DFT results

In2Au4SbBi (space group F222) was studied in DFT (PBEsol) (remark: doubtful), where its density of states within about 0.4 eV of the Fermi energy equals 0.405 states/eV per atom.
Within r²SCAN+D3(BJ), C₂₆H₁₂Br₄FeO₂S₁₂ (space group C2/c) (+2% biaxial strain in the (001) plane, other dimensions held) is found to have a density of states within about 0.4 eV of the Fermi energy of 0.078 states/eV per atom, a spin polarisation in the vicinity of the Fermi level of -15.83 % and a largest single-site spin moment (m_max) of 3.852 μ_B.
Au₃Pd₄V (space group Fmmm) was studied in vdW-DF2, where its density of states within about 0.4 eV of the Fermi energy equals 0.785 states/eV per atom and its largest single-site spin moment (m_max) equals 1.449 μ_B.
Within HSE06 hybrid DFT, CNbTi (space group P3̄m1) (P-3m1 order with 25% unlike pairs) is found to have a density of states within about 0.4 eV of the Fermi energy of 0.566 states/eV per atom.
Ag₂AuNi₃Pd₃Sn₆ (space group R3) was studied in TM, where its density of states within about 0.4 eV of the Fermi energy equals 0.359 states/eV per atom.
MgNi₂Zr (space group P4/mmm) (P4/mmm order with 33% unlike pairs) was studied in vdW-DF2, where its density of states within about 0.4 eV of the Fermi energy equals 0.703 states/eV per atom.
Pd2AsTe3 (space group P-3m1) was studied in rev-vdW-DF2, where its density of states within about 0.4 eV of the Fermi energy equals 0.403 states/eV per atom.
Mo10B4AsP (space group I422) (+1% uniaxial strain along [100]) was studied in r²SCAN+D3(BJ), where its density of states within about 0.4 eV of the Fermi energy equals 0.632 states/eV per atom, its strain energy per atom equals 1.327 meV/atom and its longitudinal stress in uniaxial tension (+) or compression (−) equals 3.310 GPa.
Within r²SCAN+rVV10, S₇SeSn₂Ta₂ (space group P3m1) (at 1 GPa) is found to have a density of states within about 0.4 eV of the Fermi energy of 0.321 states/eV per atom.
Within DFT-LDA, As₂BiNi₂Sb (space group P2₁) (on the lattice of Pt2BiSbAs2) is found to have a density of states within about 0.4 eV of the Fermi energy of 0.550 states/eV per atom.
Within DFT-LDA, Si3C2Ge (space group Cm) is found to have a density of states within about 0.4 eV of the Fermi energy of 0.137 states/eV per atom.
Within DFT (PBEsol), C₆CrMo₂NbW₂ (space group Cm) (-3.6% biaxial strain in the (001) plane) is found to have a density of states within about 0.4 eV of the Fermi energy of 0.327 states/eV per atom, a strain energy per atom of 68.00 meV/atom and an avg. in-plane stress (+ = tension) of -31.73 GPa.
HfIn₄Rh₆Ti (space group Amm2) (+2% biaxial strain in the (001) plane) was studied in DFT (PBEsol), where its density of states within about 0.4 eV of the Fermi energy equals 0.448 states/eV per atom, its strain energy per atom equals 8.251 meV/atom and its avg. in-plane stress (+ = tension) equals 4.220 GPa.
ReS₂SeSnTe (space group Cm) was studied in DFT-LDA, where its density of states within about 0.4 eV of the Fermi energy equals 0.409 states/eV per atom.
Ge₄IrNi₄PdSi₂ (space group I4mm) (+2.4% biaxial strain in the (100) plane, other dimensions held) was studied in r²SCAN+rVV10+SOC, where its density of states within about 0.4 eV of the Fermi energy equals 0.476 states/eV per atom.
Within HSE06 hybrid DFT, Sn5SiGe6 (space group P3m1) (-2% biaxial strain in the (0001) plane) is found to have a density of states within about 0.4 eV of the Fermi energy of 0.031 states/eV per atom.